DFT results

| crystal | space group | functional | remark | formation energy from the elements [eV atom⁻¹] | measured |
|---|---|---|---|---|---|
| EuMg2La intermetallic | Fm-3m | SOGGA | - | -0.1 | - |
| KLiZnTe2 | I-4m2 | DFT (LDA) | - | -0.9 | - |
| ordered GaP0.8As0.2 | R-3m | DFT (PBEsol) | - | -0.1 | - |
| TiMoReTe6 | P3m1 | LAK | doubtful: it includes the strain energy of another functional's geometry | -0.2 | - |
| HfPtS3Te | P3m1 | DFT (LDA) | doubtful: it includes the strain energy of another functional's geometry | -1.0 | - |
| magnesium lanthanum oxide (Mg3La2O6) | R3m | hybrid DFT (HSE06) | - | -2.8 | - |
| Ti5Ir3 intermetallic | Im-3m | DFT (r2SCAN) | - | -0.8 | - |
| MgLa3Fe intermetallic | Pm-3m | WC | - | 0.0 | - |
| Pt3Ir2Al intermetallic | Cmmm | hybrid DFT (HSE06) | - | -0.3 | - |
| Zr5Au4Co intermetallic | P4/mmm | DFT (PBEsol) | - | -0.5 | - |
| Sc3SnC2 | P63/mmc | DFT (LDA) | - | -0.7 | - |
| strontium lead hafnium oxide (SrPbHf2O6) | P4/mmm | SevenNet-0 (machine-learned potential) | - | -3.0 | - |
| lanthanum scandium telluride (La2ScTe) | R-3m | DFT (LDA) | doubtful: it includes the strain energy of another functional's geometry | -0.4 | - |
| LiH2OCl | Pmma | DFT (r2SCAN) | - | -1.5 | LiH2OCl (phase not stated): formation enthalpy = -170.31 kcal/mol (298 K) |
| Fe5Ge | Cmmm | DFT (PBEsol) | doubtful: it relaxed to a cell whose proportions differ from the given one's by over 8% | -0.1 | - |
| Ga3BP4 | Amm2 | DFT (r2SCAN) | - | -0.3 | - |
| SrTl2Se2O8 | R-3m | DFT (PBEsol) | - | -1.3 | - |
| La2SbTe | Imma | DFT (r2SCAN) | - | -1.7 | - |
| Pt5Al intermetallic | P4/mmm | PET-OMat-S (machine-learned potential) | - | -0.4 | - |
| Au2AgSn4 intermetallic | R-3m | DFT (PBEsol) | - | -0.1 | - |
| MnCo2Ni9 | P4/mmm | DFT (LDA) | doubtful: it includes the strain energy of another functional's geometry | 0.0 | - |
| NiGeSe2 | P4/nmm | DFT (LDA) | - | 0.1 | - |
| BaScB2O6 | R-3 | DFT (PBEsol) | - | -2.8 | - |
| HfPt4Se7Te3 | P3m1 | DFT (LDA) | doubtful: it includes the strain energy of another functional's geometry | -0.6 | - |